First-principles data

Within rev-vdW-DF2, the reaction Ni(iPr-amd)2* → Ni(iPr-amd)* + iPr-amd* on Ni/Si-terminated NiSi(111) precovered with 2.6 H per nm² (1.54 nm² cell, iPr-amd: N,N'-diisopropylacetamidinate) (remark: this method missed its lab check on clean surfaces' barriers; the layer rearranges into a higher form than its reference, and a lower one may exist; the clean surface was searched harder than the layer; it binds differently on the clean surface; the clean surface's value is doubtful) is found to have a transition-state destabilisation relative to the clean surface, both energies referenced to the gas (positive = less stable) of -0.60 eV.
the reaction H2* → 2 H* on Al/Ni-terminated NiAl(110) precovered with 14.9 H per nm² (0.94 nm² cell) was studied in rev-vdW-DF2 (remark: this method missed its lab check on clean surfaces' barriers; DFT didn't follow the whole path; it binds differently on the clean surface), where its transition-state destabilisation relative to the clean surface, both energies referenced to the gas (positive = less stable) equals 0.15 eV.
the reaction Ir(EtCp)(CO)2* → Ir(EtCp)(CO)* + CO* on Ir(111) precovered with 5.6 CO per nm² (1.61 nm² cell) was studied in rev-vdW-DF2 (remark: this method missed its lab check on clean surfaces' barriers; it binds differently on the clean surface), where its transition-state destabilisation relative to the clean surface, both energies referenced to the gas (positive = less stable) equals 0.83 eV.
the reaction SiH4* + Cl* → SiH3* + HCl* on Ru/Si-terminated CsCl-type RuSi(110) precovered with 7.2 Cl per nm² (0.97 nm² surface supercell) was studied in optB88-vdW//rev-vdW-DF2 (remark: the same calculation in rev-vdW-DF2 missed its lab check on clean surfaces' barriers; the surface itself rearranges; the layer rearranges into a higher form than its reference, and a lower one may exist; it binds differently on the clean surface; the clean surface's value is doubtful), where its transition-state destabilisation relative to the clean surface, both energies referenced to the gas (positive = less stable) equals 0.98 eV.
Within optB88-vdW//rev-vdW-DF2, the reaction MoCl5* + Al* → MoCl4* + AlCl* on Mo(110) precovered with 14.3 Al per nm² (1.12 nm² cell) (remark: the same calculation in rev-vdW-DF2 missed its lab check on clean surfaces' barriers; a lower path, on which other bonds change too, may exist; the clean surface's value is doubtful) is found to have a transition-state destabilisation relative to the clean surface, both energies referenced to the gas (positive = less stable) of 2.83 eV.
Within r²SCAN+rVV10//rev-vdW-DF2, HI* decomposition into H* + I* on cobalt/silicon-terminated CoSi(100) with 6.0 I per nm² already adsorbed (1.17 nm² surface supercell) (remark: the same calculation in rev-vdW-DF2 missed its lab check on clean surfaces' barriers; the slab's lower magnetic state isn't used; it binds differently on the clean surface; the clean surface's value is doubtful) is found to have a transition-state destabilisation relative to the clean surface, both energies referenced to the gas (positive = less stable) of 1.11 eV.
Within RPBE//rev-vdW-DF2, the reaction Pt(CH3)3(Cp)* → Pt(CH2)(CH3)2(Cp)* + H* on Si-terminated PtSi(011) (axes b < a < c) precovered with 2.5 H per nm² (1.58 nm² surface supercell) is found to have a transition-state destabilisation relative to the clean surface, both energies referenced to the gas (positive = less stable) of -0.03 eV.
the reaction HCOOH* → HCO* + OH* on Ru(10-15) precovered with 1.8 (EtCp) per nm² (1.69 nm² surface supercell) was studied in RPBE//rev-vdW-DF2 (remark: the clean surface's cell may differ in width), where its transition-state destabilisation relative to the clean surface, both energies referenced to the gas (positive = less stable) equals 0.32 eV.
Within optB88-vdW//rev-vdW-DF2, the reaction Cu(Me-amd)* → Cu(CH3NC(CH3)NCH2)* + H* on Al-terminated θ-CuAl2(001) precovered with 2.2 Me-amd per nm² (1.83 nm² cell, Me-amd: N,N'-dimethylacetamidinate) (remark: the same calculation in rev-vdW-DF2 missed its lab check on clean surfaces' barriers; the layer has a lower arrangement that the search missed; the surface itself rearranges; the layer rearranges into a higher form than its reference, and a lower one may exist; the clean surface was searched harder than the layer; the clean surface's cell may differ in width) is found to have a transition-state destabilisation relative to the clean surface, both energies referenced to the gas (positive = less stable) of 1.39 eV.
Within r²SCAN+rVV10//rev-vdW-DF2, the reaction Ti(N(CH3)2)2Cl2* → Ti(CH3NCH2)(N(CH3)2)Cl2* + H* on Si-terminated C54-TiSi2(111) precovered with 3.7 N(CH3)2 per nm² (1.36 nm² surface supercell) (remark: the same calculation in rev-vdW-DF2 missed its lab check on clean surfaces' barriers; it binds differently on the clean surface) is found to have a transition-state destabilisation relative to the clean surface, both energies referenced to the gas (positive = less stable) of 1.63 eV.
Within rev-vdW-DF2, Cl elimination from adsorbed RhCl(CO)2 to adsorbed Rh(CO)2 on Si-terminated RhSi(011) (MnP-type, lattice axes b < a < c) carrying 20.2 Rh/nm² (1.58 nm² surface supercell) (remark: this method missed its lab check on clean surfaces' barriers; the surface itself rearranges; the clean surface's value is doubtful) is found to have a transition-state destabilisation relative to the clean surface, both energies referenced to the gas (positive = less stable) of -1.42 eV.
Within r²SCAN+rVV10//rev-vdW-DF2, the reaction TiBr4* → TiBr3* + Br* on Al-terminated γ-TiAl(110) precovered with 6.6 C2H5 per nm² (1.37 nm² surface supercell) (remark: the same calculation in rev-vdW-DF2 missed its lab check on clean surfaces' barriers; the barrier may be too high, as the path starts above the reactants' lowest state; the surface itself rearranges; the energy of spin polarization is rev-vdW-DF2's; the layer rearranges into a higher form than its reference, and a lower one may exist; may include a further rebuilding of the surface; the slab's lower magnetic state isn't used; it binds differently on the clean surface) is found to have a transition-state destabilisation relative to the clean surface, both energies referenced to the gas (positive = less stable) of 3.57 eV.
Within r²SCAN+rVV10//rev-vdW-DF2, the reaction CH3CH(CH3)OH* → CH3CH(CH2)OH* + H* on Rh(111) precovered with 3.0 CH2CHCH2 per nm² (1.01 nm² cell) (remark: the same calculation in rev-vdW-DF2 missed its lab check on clean surfaces' barriers; the slab's lower magnetic state isn't used; it binds differently on the clean surface) is found to have a transition-state destabilisation relative to the clean surface, both energies referenced to the gas (positive = less stable) of 0.39 eV.
the reaction Sc(MeCp)3* → Sc(MeCp)2* + (MeCp)* on Al/Sc-terminated Al3Sc(111) precovered with 15.3 Al per nm² (2.03 nm² surface supercell) was studied in rev-vdW-DF2 (remark: this method missed its lab check on clean surfaces' barriers; the barrier may be too high, as the path starts above the reactants' lowest state; only an estimate, as no saddle converged; the clean surface's value is doubtful), where its transition-state destabilisation relative to the clean surface, both energies referenced to the gas (positive = less stable) equals 0.54 eV.
the reaction SiH2Cl2* → SiHCl2* + H* on Si-terminated NbSi2(10-12) precovered with 3.9 N(CH3)2 per nm² (1.53 nm² cell) was studied in r²SCAN+rVV10//rev-vdW-DF2 (remark: the same calculation in rev-vdW-DF2 missed its lab check on clean surfaces' barriers; the surface itself rearranges; the layer rearranges into a higher form than its reference, and a lower one may exist; getting through the layer probably has a higher barrier; it binds differently on the clean surface), where its transition-state destabilisation relative to the clean surface, both energies referenced to the gas (positive = less stable) equals 0.66 eV.
the reaction SiH2Cl2* → SiH2Cl* + Cl* on Si-terminated Mo3Si(110) precovered with 7.4 Br per nm² (1.35 nm² cell) was studied in r²SCAN+rVV10//rev-vdW-DF2 (remark: the same calculation in rev-vdW-DF2 missed its lab check on clean surfaces' barriers; it binds differently on the clean surface), where its transition-state destabilisation relative to the clean surface, both energies referenced to the gas (positive = less stable) equals 3.37 eV.
Within RPBE//rev-vdW-DF2, the reaction Al(N(CH3)2)3* → Al(N(CH3)2)2* + N(CH3)2* on Al-terminated RuAl(100) precovered with 1.9 dmbd per nm² (1.61 nm² cell, dmbd: 2,3-dimethylbutadiene) (remark: the layer rearranges into a higher form than its reference, and a lower one may exist; it binds differently on the clean surface) is found to have a transition-state destabilisation relative to the clean surface, both energies referenced to the gas (positive = less stable) of 4.15 eV.
Within optB88-vdW//rev-vdW-DF2, the reaction Al(N(CH3)2)* → Al* + N(CH3)2* on Al/Rh-terminated RhAl(110) precovered with 5.9 P per nm² (1.01 nm² surface supercell) (remark: the same calculation in rev-vdW-DF2 missed its lab check on clean surfaces' barriers; the barrier may be too high, as the path starts above the reactants' lowest state; the surface itself rearranges) is found to have a transition-state destabilisation relative to the clean surface, both energies referenced to the gas (positive = less stable) of -0.22 eV.
the reaction CoCp(CO)2* → Co(CO)2* + (Cp)* on Si-terminated CoSi2(111) precovered with 2.0 (Cp) per nm² (1.49 nm² surface supercell) was studied in RPBE//rev-vdW-DF2 (remark: the layer rearranges into a higher form than its reference, and a lower one may exist; the search may have missed a lower arrangement of the layer; DFT didn't follow the whole path; the clean surface's value is doubtful), where its transition-state destabilisation relative to the clean surface, both energies referenced to the gas (positive = less stable) equals 0.75 eV.
the reaction Ni(CH2CHCH2)(Cp)* → Ni(CH2CHCH)(Cp)* + H* on Si-terminated NiSi2(111) precovered with 7.8 Cl per nm² (1.15 nm² cell) was studied in rev-vdW-DF2 (remark: this method missed its lab check on clean surfaces' barriers; the surface itself rearranges; the layer rearranges into a higher form than its reference, and a lower one may exist; it binds differently on the clean surface), where its transition-state destabilisation relative to the clean surface, both energies referenced to the gas (positive = less stable) equals 2.00 eV.